β-Al0.25In0.5Ga1.25O3–β-(InxGa1−x)2O3 (x = 0.125) heterointerface, pseudomorphic on β-In0.5Ga1.5O3(001) by a dielectric-dependent hybrid+SOC (remark: this method failed a lab check: barrier for holes) => valence-band offset (first layer minus the second layer) 0.104 eV